Simulation summary

Ta substituting for Al at the Σ3 (112)[1-10] symmetric tilt grain boundary in CsCl-type NiAl, 1.24 solute atoms per nm² by GGA-PBEsol (remark: not checked against measurements) => segregation energy from the same sort of site in bulk NiAl (negative if bound) (most stable site) -0.06 eV